Computed values

Formula; Symmetry; Theory; Plasma frequency ωp [eV]; Fermi velocity vF (rms) [×10⁵ m/s]; Electrical resistivity times electron MFP [×10⁻¹⁶ Ω m²]; ωp,min [eV]; Maximum plasma frequency [eV]; Resistivity–mean free path product along the best axis [×10⁻¹⁶ Ω m²]
LaPt3Si (lanthanum platinum silicide); I4mm, No. 107; r²SCAN; 3.59; 4.05; 16.5; 3.26; 4.16; 12.8